otherwise H-covered Si0.75Ge0.25(001)-2×1, strained to the lattice of Si (−1.0%), reaction Cl* + H* → HCl(g) (recombinative desorption) at neighbouring atoms of two dimers in one row (Si-Cl and Ge-H), 2.36 nm² cell by r²SCAN+rVV10 (remark: one random arrangement of the alloy; the saddle may be that of another motion) → R(Cl-H) in the transition-state geometry, new bond 1.29 angstrom, TS bond length of the Ge–H bond that is cleaved 4.81 angstrom, TS bond length of the Si–Cl bond that is cleaved 3.69 angstrom, lower bound on ν_imag at the transition state 126 cm-1